Computed values

Task: estimate the DFT-HSE06 result for Mg on the Ga site neighboring Cl on the O site in beta-Ga₂O₃ [C2/m].
Answer: binding energy of the complex (Fermi level at the host's own trapped hole's level, positive means attraction) 0.19 eV, binding energy of the complex (Fermi energy at mid-gap, positive means attraction) 0.65 eV, binding energy of the complex (Fermi energy at the conduction band edge, positive means attraction) 0.65 eV and binding energy of the complex (neutral defects, positive means attraction) 4.05 eV

Q: What does PBE0 give for interstitial Li neighboring Mg on the Zn site in wurtzite ZnO [P6₃mc]?
A: The binding energy of the complex ((Mg_Zn-Liᵢ)⁺ formed from Mg_Zn⁰ + Liᵢ⁺, positive means attraction) is 0.01 eV.

Task: estimate the DFT-r2SCAN result for Zr on the Al site neighboring Ti on the Al site in α-Al₂O₃.
Answer: binding energy of the complex ((Ti_Al-Zr_Al)²⁺ formed from Ti_Al⁺ + Zr_Al⁺, positive means attraction) -0.33 eV, binding energy of the complex ((Ti_Al-Zr_Al)⁺ formed from Ti_Al⁰ + Zr_Al⁺, positive means attraction) 0.23 eV, binding energy of the complex ((Ti_Al-Zr_Al)⁰ formed from Ti_Al⁰ + Zr_Al⁰, positive means attraction) 1.45 eV, binding energy of the complex ((Ti_Al-Zr_Al)⁻ formed from Ti_Al⁻ + Zr_Al⁰, positive means attraction) 1.45 eV and binding energy of the complex ((Ti_Al-Zr_Al)²⁻ formed from Ti_Al⁻ + Zr_Al⁻, positive means attraction) 1.11 eV

Q: What does DFT-HSE06 give for N on O's site next to N on O's site in alpha-quartz GeO2 [P3121] (remark: the host may rearrange around N_O–N_O(+2); the host may rearrange around N_O(+2))?
A: The binding energy of the complex (Fermi level at the host's own trapped hole's level, positive means attraction) is 0.91 eV.

Q: What does DFT-HSE06 give for interstitial H neighboring a Ga-on-Zn antisite in monoclinic ZnGaInO₄ [P2/m] (ordered alloy structure)?
A: The binding energy of the complex (Fermi energy at the valence band edge, positive means attraction) is -0.48 eV, the binding energy of the complex (Fermi energy at mid-gap, positive means attraction) is -0.48 eV, the binding energy of the complex (Fermi energy at the conduction band edge, positive means attraction) is -0.48 eV and the binding energy of the complex (neutral defects, positive means attraction) is -0.48 eV.

Task: estimate the DFT-HSE06 result for a N-on-O antisite neighboring Al on the Si site in sinoite (Si₂N₂O).
Answer: binding energy of the complex (Fermi energy at the valence band edge, positive means attraction) 0.07 eV, binding energy of the complex (Fermi energy at mid-gap, positive means attraction) -1.47 eV, binding energy of the complex (Fermi energy at the conduction band edge, positive means attraction) -1.70 eV and binding energy of the complex (neutral defects, positive means attraction) 0.41 eV

Task: estimate the DFT-HSE06 result for C on the As site neighboring C on the As site in zinc-blende AlAs [F4̄3m].
Answer: binding energy of the complex (Fermi energy at the valence band edge, positive means attraction) -0.62 eV, binding energy of the complex (Fermi energy at mid-gap, positive means attraction) -0.62 eV, binding energy of the complex (Fermi energy at the conduction band edge, positive means attraction) -0.62 eV and binding energy of the complex (neutral defects, positive means attraction) -0.62 eV

Q: What does DFT-r2SCAN give for a substitutional S dopant neighboring a substitutional Bi dopant in diamond-cubic Ge?
A: The binding energy of the complex ((Bi_Ge-S_Ge)⁺ formed from Bi_Ge⁺ + S_Ge⁰, positive means attraction) is 1.15 eV.